First-principles data

| crystal | symmetry | system | method | calculated band gap [eV] |
|---|---|---|---|---|
| (110)-oriented Al3CuNi4 surface | #123 | thickness t = 6.1 Å | DFT-r2SCAN | 0.00 |
| (100)-oriented ordered CdSn0.5Si0.5P2 surface | #82 | thickness t = 11.5 Å | DFT-HSE06 | 1.49 |